Calculated properties

gaseous IrHF⁺, triplet, cation of: fluorohydridoiridium; ωB97X-D3(BJ); Ir–H distance: 1.535 Å; Ir–F distance: 1.795 Å; angle subtended at Ir by F and H: 99 °
gaseous IrHF2; PBE0-D3(BJ); d(Ir-H), centre to ligand: 1.545 Å; d(Ir-F), centre to ligand: 1.830 Å; IAO partial charge of the central Ir atom: 0.96 e; Q$_{Bader}$ of the central Ir: 1.12 e
first-order saddle point on the gas-phase ligand-exchange pathway from IrH(CO)$_{4}$ + Al(CH$_{3}$)$_{3}$ to Ir(CH$_{3}$)(CO)$_{4}$ + AlH(CH$_{3}$)$_{2}$, via the spin-singlet route; ωB97X-D3(BJ); length of the Ir-H bond being cleaved: 2.58 Å; Ir-H Mayer bond order (breaking bond): 0.03; length of the Al-C bond being cleaved: 2.10 Å; Al-C Mayer bond order (breaking bond): 0.79; d(Ir–C) of the forming bond: 2.78 Å; Mayer bond order of the forming Ir-C bond: 0.16
vapor-phase ligand metathesis of IrH(CO)₄ with AlCl₃ giving IrCl(CO)₄ and AlHCl₂; ωB97X-D3(BJ); first reactant's reacting Ir–H bond length: 1.62 Å; Mayer bond order of the reacting Ir-H bond in the first reactant: 0.76; Ir Hirshfeld charge (first reactant): -0.02 e; length of the reacting Al–Cl bond in the second reactant: 2.07 Å; Mayer bond order (MBO) of the reactive Al–Cl bond in the second reactant: 1.27; Hirshfeld (stockholder) charge of aluminum in the second reactant: 0.54 e